Calculated properties

selenium disulfide (SeS2) [P-3m1]
functional: RPA@r²SCAN
energy relative to the R-3m phase: -20.69 meV atom⁻¹

InNa5F8 [R-3m], initial symmetry C2/m
functional: PBEsol+D3(BJ)
energy relative to the R-3m phase: 0.00 meV atom⁻¹

ordered Mg0.5Cd0.5Cl [C2/m]
functional: HSE06 hybrid DFT
remark: doubtful: it includes the strain energy of another functional's geometry
energy relative to the R-3m phase: 0.93 meV atom⁻¹

sodium oxide (Na2O) [P63mc]
functional: HSE06 hybrid DFT
energy relative to the R-3m phase: 13.59 meV atom⁻¹